{"compound": "SiH4* + F* → SiH3* + HF* on Mo(110) (7.1 F/nm² precoverage)", "system": "1.12 nm² surface supercell", "method": "rev-vdW-DF2", "remark": "this method missed its lab check on clean surfaces' barriers; the layer rearranges into a higher form than its reference, and a lower one may exist; an adsorbed state may be short-lived; only an estimate, as no saddle converged", "reverse Ea relative to isolated adsorbed products [eV]": 0.52}